Calculated properties

second transition state in the aqueous cleavage of the Si-Si bond of Si(OH)F-Si on an edge of a ten-atom cage cut from silicon and capped with H, as on a (100) face (a cluster model of silicon) by F⁻ with NH4⁺, 3 further explicit waters, etchant at 1 mol/L, its parts already together, associative path; at this point: Si-Si breaks
functional: ωB97M-V/SMD//B3LYP-D4
Wiberg bond index (WBI) for the Si-Si bond to the departing group: 0.10
IAO charge on the central Si atom: 1.61 e
IAO charge on the leaving Si: -0.42 e

gaseous AsOF2, name: difluorooxoarsenic
functional: binary-encounter-Bethe (BEB) theory on Hartree-Fock orbitals with an ωB97M-V threshold
remark: not checked against measurements; its ionization threshold is unsure
kiz (Maxwellian, Te = 2 eV): 2.7e-17 m³/s

4-atom antimony nucleus on the clean ZrN(100) surface, lowest form found, unreacted with the surface
functional: RPBE
remark: the same calculation in r2SCAN+rVV10 missed its lab check
cluster binding energy per atom vs. separated adatoms on the surface (positive = bound): 0.15 eV
per-atom atomization energy of the supported cluster, to free atoms and the bare surface: 2.73 eV
energy to split into supported clusters of 2 and 2 atoms: 0.97 eV

amorphous In-Ga-Zn oxide (In:Ga:Zn = 1:4:1), O atom (bonded to 2 Ga and 1 Zn; 2.86 Å from the defect) at interstitial H (charge -1; as H on metal; nearest metals Ga at 1.6 Å, Zn at 1.8 Å, Ga at 2.8 Å, Ga at 2.9 Å and In at 3.1 Å)
functional: r2SCAN
remark: not checked against measurements; a learned potential made the glass; usually not the lowest form at this charge; includes a lasting rearrangement of the glass; without the cell's charged background, about 0.2 eV higher per unit of positive charge; with the core hole its sign may differ
O 1s XPS binding energy shift (initial-state approximation) referenced to the mean of all O sites in the defect-free film: -0.14 eV
initial-state O 1s core-level binding energy shift relative to the same atom in the defect-free structure: -0.15 eV

C on Si's site near the interface of pseudomorphic Si0.75Ge0.25 on Si(001), 2.0 Å into the Si from interface 1, at a site bonded to 4 Si
functional: r2SCAN
remark: one site in one model; shallow levels aren't counted
stable charge state for EF from EV to EC in Si0.75Ge0.25: 0.00 e

SiO2(101) (α-cristobalite, 4.9 single silanols/nm²), band of the O-H stretch of weakly hydrogen-bonded OH bonded to Hf and Si (one mode per cell) at the reacting site after the step B-O-H* + HfCl4 → B-O-HfCl3* + HCl (earlier: BCl3 binds at O-H and loses Cl as HCl, then H2O replaces the grafted group's Cl with OH, releasing HCl (twice)), 1.6 nm² cell
functional: PBEsol
remark: not checked against measurements; the product may have lower forms; rough, from few k-points
IIR per cell (in-plane, x + y): 110 km/mol

rutile GeO2 (space group P42/mnm, No. 136), Fe on the Ge site, charge 0, spin 1, about D2h symmetry, nucleus: O with 1 Fe at 1.88 Å and 2 Ge at 1.89 Å, 1.88 Å from the atom with the most spin, mean of 2 alike
functional: HSE06
¹⁷O isotropic hyperfine coupling constant: 1.03 MHz
anisotropic ¹⁷O hyperfine coupling constant b (A∥ = a + 2b): -3.70 MHz
¹⁷O nuclear quadrupole coupling e²Qq/h: 8.40 MHz
ηQ: 0.33
N↑ − N↓ in the atom's Voronoi cell: 0.012 electrons
PAW-sphere p spin population of the atom: 0.004 electrons

NH2/NH-terminated β-Si3N4(0001) (6.0 NH2/nm², 6.0 NH/nm²), etch step (*N)2(*NH)Si(CH3) + HCl(g) → (*N)2(*NH)SiCl + CH4(g) (HCl replacing CH3), 1.50 nm² cell
functional: r2SCAN+rVV10
remark: a proton is already shared or passed in the adsorbed state; the saddle may be that of another motion
ΔE_ZPE, adsorbed reactant to TS: -0.06 eV

amorphous ternary oxide containing indium and gallium in a mole ratio of 2 to 1, In atom (bonded to 5 O; to 6 O without the defect; 3.85 Å from the defect) at an O vacancy with one H 2.8 Å away (charge -1; as H on metal; the missing O was bonded to 2 In and 2 Ga; the metals nearest to the vacant site are In at 1.8 Å, Ga at 1.9 Å, In at 2.2 Å, Ga at 2.5 Å and Ga at 3.6 Å)
functional: r2SCAN
remark: such values missed their lab check, which had only other elements; a learned potential made the glass; metals trap two of the electrons, and in HSE06 such forms are almost never as stable as charge +1; includes a lasting rearrangement of the glass
C_Q (e²qQ/h) of ¹¹⁵In: 368 MHz
asymmetry parameter η of the electric field gradient tensor: 0.12

hydroxylated α-Al2O3(0001) surface with 15.3 bridging OH groups per nm², band of the antisymmetric C-H stretch of CH3 bonded to C (4 modes per cell) at the reacting site after the step Ru(dmbd)(CO)3 → Ru(dmbd)(CO)2* + CO (dmbd = 2,3-dimethylbutadiene), 1.4 nm² cell
functional: rev-vdW-DF2
remark: the product may have lower forms
average length of the stretching bonds: 1.100 Å

InGaZnO4 (amorphous, low density, 5.53 g/cm³), O atom (neighbours Zn at 1.95 Å (which has 4 O), Zn at 1.96 Å (5 O), In at 2.21 Å (6 O), In at 2.28 Å (6 O)), defect-free, quenched sample 8, 1 eV broadening, energy scale calibrated to ZnO's measured peak
functional: r2SCAN with half a core hole
remark: not checked against measurements; a learned potential made the glass
oxygen K-edge photoabsorption cross section at peak 1 of 2: 0.99 Mb
oxygen K-edge photoabsorption cross section at peak 2 of 2: 0.96 Mb

W substituting for Ni at the Σ5 (210)[001] symmetric tilt grain boundary in NiAl with the CsCl structure, one solute atom per 0.73 nm²
functional: RPBE
remark: not checked against measurements
ΔW_sep per solute atom (Rice-Wang), as-cleaved solute site, negative for embrittlement: 0.34 eV

amorphous Ga-Zn oxide (Ga:Zn = 1:5), Zn atom (bonded to 3 O; 3.53 Å from the defect) at an O vacancy holding two H (charge 0; as two H on metals; the missing O was bonded to 4 Zn; nearest metals Zn at 2.0 Å, Zn at 2.1 Å, Zn at 2.4 Å, Zn at 2.8 Å and Zn at 2.9 Å)
functional: LAK on r2SCAN geometries
remark: such values missed their lab check; a learned potential made the glass; includes a lasting rearrangement of the glass
⁶⁷Zn NMR quadrupolar coupling parameter C_Q: 52.3 MHz

a Si dangling bond (backed by three Si) near the interface of HfSiO4 on Si(001), 0.5 Å into the Si from interface 2, the lower (001) face of Si against HfSiO4, total charge 0, reaction: Si• + HCl → Si-Cl + H
functional: HISS
remark: one path at one site in one model; the released atom ends up bonded, not free; not checked against measurements
energy of the initial state with respect to the neutral dangling bond plus free HCl: 0.38 eV
final-state energy on the reaction path, measured from the unreacted neutral dangling bond and isolated HCl: -1.11 eV

the aqueous cleavage of the Si-O bond of Si(OH)3-OH by water (helped by HF), 3 further explicit waters, etchant at 1 mol/L, associative path
functional: LC-ωPBE-D3(BJ)/SMD//B3LYP-D4
remark: this method missed its lab check; in ωB97M-V/SMD it lies below a neighboring minimum, so is no barrier from that side
Gibbs free energy of the second transition state (H transfer) relative to the separated reactants at 25 °C: 76.3 kJ mol⁻¹
free energy of the H-transfer transition state TS3 relative to the isolated reactants at 25 °C: 75.6 kJ mol⁻¹
free energy of the fourth transition state (Si–O bond breaking with hydrogen transfer) with respect to the isolated reactants at 25 °C: 66.8 kJ mol⁻¹

bare Ru(0001), N atom (bonded to 2 C and Zr) of intact adsorbed ZrCp(NMe2)3, coverage 0.99 per nm²
functional: r2SCAN ΔSCF on r2SCAN+rVV10 geometries
remark: its lab check passed, but had no case like this; partly dissociated, with a bond stretched by over 18%; the hole is probably overscreened in this small cell; a charge-transfer final state, so the main line may lie higher
N 1s BE (vs. EF, one-point calibration to experiment): 398.02 eV

clean InAs(110) surface, reaction Te(C2H5)2(g) → TeC2H5* + C2H5* (dissociative adsorption; TeC2H5 goes to the In atom and C2H5 to the As atom) at two bonded surface atoms (bare In and bare As), 1.57 nm² cell
functional: rev-vdW-DF2//r2SCAN+rVV10
remark: r2SCAN+rVV10 missed its lab check on barriers
activation energy with respect to the adsorbed reactant: 1.68 eV
saddle-point energy relative to the separated reactants: 0.48 eV
barrier for the reverse reaction: 1.81 eV

amorphous ternary oxide containing indium and gallium in a mole ratio of 3 to 1, O atom (bonded to 2 In and 1 Ga; 2.88 Å from the defect) at an O vacancy (charge +2; the missing O was bonded to 4 In; nearest metals In at 2.5 Å, In at 2.6 Å, In at 2.7 Å, In at 2.8 Å and Ga at 2.9 Å)
functional: HSE06 on r2SCAN geometries
remark: such values missed their lab check; a learned potential made the glass
¹⁷O quadrupolar coupling constant C_Q: 6.26 MHz

H_O in a-SnZnO (Sn:Zn = 1:1), charge 0, with H bonded to Sn at 1.78 Å, and 2.56 Å from the nearest O
functional: r2SCAN
remark: a learned potential made the glass
net Bader charge of H: -0.42 e

zinc- and hafnium-codoped wurtzite AlN, with 16.7% and 16.7% of cation sites occupied, respectively, (0001) film at +2% biaxial strain, one quasi-random Al32Zn8Hf8N48 cell, lowest unconstrained path found for polarization reversal in 48 formula units
functional: r2SCAN
remark: not checked against measurements
ΔEsw (switching barrier): 63.1 meV per formula unit

isolated Pd adatom on O-covered Mo(110) (0.5 ML O in threefold hollows, 2×1 structure), including any reaction with the surface
functional: r2SCAN+rVV10
remark: this method missed its lab check; it reacts with the surface, and a lower structure may well be missing
E_bind vs. free atom (> 0 if bound): 3.95 eV

amorphous ternary oxide containing indium and gallium in a mole ratio of 1 to 5, hydroxyl's O at interstitial H (charge +1)
functional: r2SCAN with half a core hole
remark: such values missed their lab check; a learned potential made the glass; some sites include a lasting rearrangement of the glass
O K-edge XAS centroid (528–548 eV, 1 eV broadening, calibrated to the measured ZnO peak, averaged over the 14 O sites bonded to 2 Ga): 540.56 eV
spectral centroid Ec of the O K-edge absorption over 528–548 eV at 1 eV broadening, calibrated using the measured ZnO peak and averaged over the 5 sites with 2 In + 1 Ga coordination: 540.20 eV
spectral centroid Ec of the O K-edge absorption over 528–548 eV at 1 eV broadening, calibrated using the measured ZnO peak and averaged over the 9 sites with 1 In + 1 Ga coordination: 540.43 eV
spectral centroid Ec of the O K-edge absorption over 528–548 eV at 1 eV broadening, calibrated using the measured ZnO peak and averaged over the 4 sites with 1 In + 2 Ga coordination: 540.42 eV
site-averaged O K-edge onset shift ΔE_onset (32 sites, relative to the same atom in the defect-free cell): 1.85 eV
O K-edge absorption onset shift relative to the same atom without the defect, minimum over 32 sites: 0.58 eV

gaseous Cr(CO)4(OH2)⁺, cation of: aquatetracarbonylchromium
functional: ωB97M-V//ωB97X-D3(BJ)
remark: a ground state's spin is unsure
spin multiplicity of the ground state: 4

4H-SiC (space group P63mc, No. 186), Cd on the Si site, 4H polytype, charge -2, on the Si site with 4 C at 1.88 to 1.89 Å, atom: Si with 4 C at 1.81 to 1.91 Å, 3.1 Å from the defect
functional: r2SCAN ΔSCF
remark: such values missed their lab check; the frozen core may make Si's shifts 10 to 20% too large
silicon 2p core-electron binding energy minus its value at the same site in the defect-free lattice: -0.99 eV
Si 2p core-level shift with respect to the site-averaged pristine bulk value: -0.98 eV
initial-state component of the silicon 2p XPS chemical shift, referenced to the same crystallographic site in the defect-free host: -0.99 eV
screening contribution to the Si 2p binding-energy shift with respect to the corresponding site in the pristine crystal: 0.00 eV

ZnSe (space group F-43m, No. 216), in shear on (111) along [1-10], other stresses relaxed
functional: r2SCAN
true shear stress at a shear strain of 21%: 3.89 GPa
true shear stress at a shear strain of 24.5%: 4.26 GPa
true shear stress at a shear strain of 28%: 4.55 GPa
true shear stress at a shear strain of 31.5%: 4.81 GPa
true shear stress at a shear strain of 35%: 5.01 GPa
true shear stress at a shear strain of 38.5%: 5.12 GPa

Ti5Si3 (space group P63/mcm, No. 193), Cl on Si's site near Si on Ti's site, replacing one 4d Ti atom
functional: PBEsol
remark: not checked against measurements; probably only metastable against splitting into two defects
formation energy relative to that of off-center Cl on Ti's site, at the 4d Ti site: -1.02 eV

gas-phase protolysis SiH(N(CH3)2)3 + CH3OH → Si(N(CH3)2)3(OCH3) + H2
functional: ωB97X-D3(BJ)
length of the newly formed Si–O bond in the first product: 1.65 Å
MBO of the newly formed Si–O bond in product 1: 1.16
Hirshfeld atomic charge of silicon in product 1: 0.48 e
second-product H–H separation for the newly formed bond: 0.76 Å
Mayer bond order of the newly formed hydrogen–hydrogen bond in the second product: 1.00

bare MgO(100), surface Mg atom (bonded to 5 O, and to C of the adsorbate; 0.2 Å above the adsorbate-free surface's top heavy atom) beside intact adsorbed hexafluorobutadiene, coverage 0.71 per nm²
functional: HSE06 ΔSCF on r2SCAN+rVV10 geometries
remark: its lab check passed, but had no case like this; at best metastable, as a reacted form is lower
Mg 2p3/2 binding energy shift relative to the substrate peak: 0.79 eV

beryllium- and tin-codoped wurtzite AlN, with 4.17% and 4.17% of cation sites occupied, respectively, stress-free, one quasi-random Al44Be2Sn2N48 cell, uniform polarization reversal through the layered hexagonal structure
functional: LDA
remark: the same calculation in r2SCAN+rVV10 missed its lab check; real films switch at far lower fields
intrinsic coercive field for forward switching, from the steepest slope of the energy path: 27.5 MV/cm
intrinsic coercive field for backward switching, from the steepest slope of the energy path: 28.0 MV/cm

dissociation of adsorbed Si3H8 into adsorbed SiH3SiH2SiH2 and adsorbed H on the Si-terminated (011) surface of MnP-type RhSi (b < a < c setting) precovered with 8.8 Cl per nm², 1.58 nm² cell
functional: harmonic transition-state theory on RPBE//rev-vdW-DF2
remark: the barrier may be too low, as DFT didn't follow the whole path
log10 of the reverse rate coefficient in s⁻¹ per surface site at 300 °C, for unit coverages of the reacting species: 5.6
log10(reaction probability per collision from the gas) at 300 °C, site blocking by the layer ignored: -14.8

HfSiO4 (space group I41/amd, No. 141), Al on the Si site neighboring B on the Si site, charge -1, spin 1/2, about Cs symmetry, nucleus: O with 1 B at 1.62 Å and 2 Hf at 2.31 to 2.36 Å, with the most spin
functional: PBEsol on HSE06 geometries
¹⁷O isotropic hyperfine coupling constant: -23.1 MHz
anisotropic ¹⁷O hyperfine coupling constant b (A∥ = a + 2b): -83.0 MHz
¹⁷O nuclear quadrupole coupling e²Qq/h: -7.04 MHz
N↑ − N↓ in the atom's Voronoi cell: 0.562 electrons

monoclinic ZrO2 (space group P21/c, No. 14), Ga on the Zr site neighboring La on the Zr site, charge -1, spin 1/2, about C1 symmetry, nucleus: Zr with 7 O at 2.07 to 2.22 Å, 2.18 Å from the atom with the most spin
functional: HSE06
remark: this charge is never the stable one; the isotropic part is numerically unsure by about 3 MHz; the isotropic part lacks core polarization
⁹¹Zr Fermi contact term A_iso: 6.02 MHz